First-principles data

Pt₂Fe(001) (I4₁/amd), 17.2-Å-thick slab
functional: DFT (LDA)
WF: 5.20 eV

MgPt5Zn4 (P4/mmm), (110) surface, 8.1 Å film
functional: DFT (r2SCAN)
WF: 4.57 eV

Cu₃Ag₅(100) (C2/m), 13.5-Å-thick slab
functional: DFT-PBEsol
WF: 4.42 eV

TiTa5W6 (Immm), (001) surface, 6.8 Å film
functional: DFT-PBEsol
WF: 4.88 eV

ordered YAs₀.₂Sb₀.₈(110) (I4/mmm), 12.1-Å-thick slab
functional: DFT (LDA)
WF: 4.44 eV

In₆PtSr₂(101̄0) (P3̄m1), 17.1-Å-thick slab
functional: DFT-PBEsol
WF: 3.15 eV

Co₃NbTi₂(001) (Imma), 5.9-Å-thick slab
functional: hybrid DFT (HSE06)
WF: 4.11 eV

Al₈Ru, (100)-oriented slab, slab thickness ca. 13 Å, Miller indices {110} in the underlying cubic lattice, Co substitution at the outermost Al positions
functional: N12
WF: 4.35 eV

Al₃Pd₄Hf(112̄0) (R3̄m), 6.6-Å-thick slab
functional: DFT (r2SCAN)
WF: 4.47 eV

AlGa₂Co₃(110) (P4/mmm), 4.0-Å-thick slab
functional: DFT-PBEsol
WF: 4.78 eV

BaRhIrSn2 (I-4m2), (100) surface, 4.4 Å film
functional: hybrid DFT (HSE06)
WF: 3.67 eV

MgLaPd2Ge2 (P-3m1), (10-10) surface, 7.5 Å film
functional: r²SCAN+SOC
WF: 4.51 eV

CuWTa₂(110) (P4/mmm), 4.6-Å-thick slab
functional: HSE03
WF: 4.58 eV

Ca2PtAs2, (001) film, about 10 Å thick (on the ordered crystal's own axes)
functional: hybrid DFT (HSE06)
WF: 4.45 eV

CaMgLaAg (P4mm), (110) surface, 5.3 Å film
functional: r²SCAN+SOC
WF: 2.98 eV

CuNbSe₂(112̄0) (P6₃mc), 3.5-Å-thick slab
functional: DFT (r2SCAN)
WF: 4.78 eV

MgPd2Zn (P4/mmm), (110) surface, 8.3 Å film
functional: vdW-DF3-opt1
WF: 4.35 eV

Ag₂Pd₇, (101̄1)-oriented slab, slab thickness ca. 11 Å, Miller indices {311} in the underlying cubic lattice, Li substitution at the outermost Ag positions
functional: hybrid DFT (HSE06)
WF: 4.28 eV

Au₂PdMg₄, (0001)-oriented slab, approximately 15 Å thick, indexed in the ordered unit cell, with Al on the outermost Mg sites
functional: rMS-RPBEl
WF: 4.32 eV

SnCu₂P₂(101̄1) (P3̄m1), 5.9-Å-thick slab
functional: hybrid DFT (HSE06)
WF: 4.87 eV

Co₃Ti₂Ge(101̄0) (P6₃/mmc), 8.3-Å-thick slab
functional: DFT (r2SCAN)
WF: 4.16 eV

Al₄La₃Ge₂(010) (C2/m), 6.5-Å-thick slab
functional: HISS+SOC
WF: 4.00 eV

Ir₂HfSc(110) (P4/mmm), 11.0-Å-thick slab
functional: optB88-vdW
WF: 4.42 eV

GaNiPtSc(112̄0) (P6̄m2), 10.4-Å-thick slab
functional: DFT (r2SCAN)
WF: 4.27 eV